## BiCdPuO6 (space group P-31c)
r²SCAN+U results
mean Bader charge (Bi): 2.01 e
mean Bader charge (Cd): 1.42 e
mean Bader charge (Pu): 2.72 e
mean Bader charge (O): -1.03 e

## SnZnCu2Se2S2 (space group Fmm2)
DFT (r2SCAN) results
mean Bader charge (Cu): 0.48 e
mean Bader charge (Zn): 0.88 e
mean Bader charge (Sn): 1.37 e
mean Bader charge (Se): -0.72 e
mean Bader charge (S): -0.88 e

## TiAuGa (space group P63/mmc)
DFT (r2SCAN) results
mean Bader charge (Ti): 1.34 e
mean Bader charge (Au): -1.47 e
mean Bader charge (Ga): 0.13 e

## PtIrNi (space group P4mm)
DFT (r2SCAN) results
mean Bader charge (Ni): 0.41 e
mean Bader charge (Ir): -0.04 e
mean Bader charge (Pt): -0.37 e

## CuGaBrCl3 (space group P1)
r²SCAN+rVV10 results
mean Bader charge (Cu): 0.63 e
mean Bader charge (Ga): 1.57 e
mean Bader charge (Br): -0.47 e
mean Bader charge (Cl): -0.58 e

## Zn5Pt2Ir (space group I4/mmm)
DFT (r2SCAN) results
mean Bader charge (Ir): -0.94 e
mean Bader charge (Pt): -0.78 e
mean Bader charge (Zn): 0.50 e

## NaCo(SO4)F·2H2O (space group P21/m)
r²SCAN+U results
mean Bader charge (Na): 0.91 e
mean Bader charge (Co): 1.50 e
mean Bader charge (H): 0.64 e
mean Bader charge (S): 4.06 e
mean Bader charge (O): -1.37 e
mean Bader charge (F): -0.80 e

## TiNi14Ga (space group P4/mmm)
DFT (r2SCAN) results
mean Bader charge (Ti): 1.42 e
mean Bader charge (Ni): -0.14 e
mean Bader charge (Ga): 0.47 e

## CdBr2 (space group P63mc)
r²SCAN+rVV10 results
mean Bader charge (Cd): 1.08 e
mean Bader charge (Br): -0.54 e

## WTiP (space group P-62m)
DFT (r2SCAN) results
mean Bader charge (Ti): 1.39 e
mean Bader charge (W): 0.05 e
mean Bader charge (P): -1.44 e

## RhTa2C (space group R-3m)
DFT (r2SCAN) results
mean Bader charge (Ta): 1.54 e
mean Bader charge (Rh): -1.06 e
mean Bader charge (C): -2.01 e

## C19H18OS (space group P-1)
r²SCAN+rVV10 results
mean Bader charge (C): 0.01 e
mean Bader charge (H): 0.05 e
mean Bader charge (O): -1.15 e
mean Bader charge (S): 0.12 e

## SnNpRb2Se4 (space group P2/m)
r²SCAN+rVV10 results
mean Bader charge (Rb): 0.79 e
mean Bader charge (Np): 1.89 e
mean Bader charge (Sn): 0.98 e
mean Bader charge (Se): -1.11 e

## La4PtPS2 (space group P2/m)
r²SCAN+rVV10 results
mean Bader charge (La): 1.63 e
mean Bader charge (Pt): -1.72 e
mean Bader charge (P): -1.83 e
mean Bader charge (S): -1.48 e

## MgRbCsF4 (space group I4mm)
DFT (r2SCAN) results
mean Bader charge (Cs): 0.90 e
mean Bader charge (Rb): 0.89 e
mean Bader charge (Mg): 1.79 e
mean Bader charge (F): -0.90 e

## K4PH (space group C2/c)
r²SCAN+rVV10 results
mean Bader charge (K): 0.71 e
mean Bader charge (P): -2.04 e
mean Bader charge (H): -0.81 e

## BaNb2V2O11 (space group R-3m)
DFT (r2SCAN) results
mean Bader charge (Ba): 1.69 e
mean Bader charge (Nb): 2.96 e
mean Bader charge (V): 2.27 e
mean Bader charge (O): -1.11 e

## MoTi3N4 (space group Pm-3m)
DFT (r2SCAN) results
mean Bader charge (Ti): 1.82 e
mean Bader charge (Mo): 1.64 e
mean Bader charge (N): -1.78 e

## Ni2LuB2C (space group I4/mmm)
DFT (r2SCAN) results
mean Bader charge (Lu): 1.85 e
mean Bader charge (Ni): -0.14 e
mean Bader charge (B): 0.49 e
mean Bader charge (C): -2.56 e

## ScHf3Mo8 (space group R3m)
DFT (r2SCAN) results
mean Bader charge (Sc): 1.53 e
mean Bader charge (Hf): 1.37 e
mean Bader charge (Mo): -0.71 e

## CrSm8Te13Cl (space group Cmc21)
r²SCAN+rVV10 results
mean Bader charge (Sm): 1.74 e
mean Bader charge (Cr): 1.05 e
mean Bader charge (Te): -1.09 e
mean Bader charge (Cl): -0.80 e

## TlLiCs2F6 (space group Fm-3m)
DFT (r2SCAN) results
mean Bader charge (Cs): 0.92 e
mean Bader charge (Li): 0.94 e
mean Bader charge (Tl): 1.88 e
mean Bader charge (F): -0.78 e

## RhSb (space group P63/mmc)
DFT (r2SCAN) results
mean Bader charge (Rh): -0.50 e
mean Bader charge (Sb): 0.50 e

## Cs2GeF6 (space group Fm-3m)
DFT (r2SCAN) results
mean Bader charge (Cs): 0.94 e
mean Bader charge (Ge): 2.78 e
mean Bader charge (F): -0.78 e

## La3Ir3O11 (space group Pn-3)
DFT (r2SCAN) results
mean Bader charge (La): 2.17 e
mean Bader charge (Ir): 1.84 e
mean Bader charge (O): -1.09 e

## LaAgO3 (space group Pbcm)
DFT (r2SCAN) results
mean Bader charge (Ag): 1.13 e
mean Bader charge (La): 2.19 e
mean Bader charge (O): -1.11 e

## AgCu3 (space group Cmcm)
DFT (r2SCAN) results
mean Bader charge (Cu): 0.05 e
mean Bader charge (Ag): -0.14 e

## AuSc4GeC2 (space group P-6m2)
DFT (r2SCAN) results
mean Bader charge (Sc): 1.67 e
mean Bader charge (Au): -1.10 e
mean Bader charge (Ge): -1.21 e
mean Bader charge (C): -2.20 e

## Zr2MgSc (space group P4mm)
DFT (r2SCAN) results
mean Bader charge (Sc): 0.95 e
mean Bader charge (Mg): 0.38 e
mean Bader charge (Zr): -0.66 e

## ordered KI0.75Cl0.25 (space group Cmmm)
r²SCAN+rVV10 results
mean Bader charge (K): 0.83 e
mean Bader charge (I): -0.82 e
mean Bader charge (Cl): -0.88 e

## C4H12O3Si (space group P21/c)
r²SCAN+rVV10 results
mean Bader charge (H): 0.18 e
mean Bader charge (Si): 2.90 e
mean Bader charge (C): -0.37 e
mean Bader charge (O): -1.19 e

## MnLiNa2Cl6 (space group P1)
r²SCAN+U results
mean Bader charge (Na): 0.89 e
mean Bader charge (Li): 0.92 e
mean Bader charge (Mn): 1.62 e
mean Bader charge (Cl): -0.72 e